DFT results

At the SevenNet-0 (machine-learned potential) level, a substitutional selenium impurity at the chlorine site (Se_Cl) (site 2 of 4) in BaMgF2Cl2 [Cm, No. 8] (substituted fraction x = 1/8) shows a substitution energy of 2.58 eV.
According to PBE0@PBE, the Ga2AlN3(11-20) surface [P3m1, No. 156] (6.3 Å slab) has an electron affinity (EA) of 3.21 eV.